formula & system & method & remark & mean H-O ICOHP (added H bonded to 1 O) [eV] & mean H-O bond order ICOBI (added H bonded to 1 O) \\
\hline
clean (111) surface of Cu₂O following HCl adsorption to a coverage of 0.8 molecules/nm² & 1.24 nm² cell & r2SCAN+rVV10 & a rebuilt layer, which a real surface needn't reach; from a provisional projection; its electronic state is in doubt & -9.34 & 0.80 \\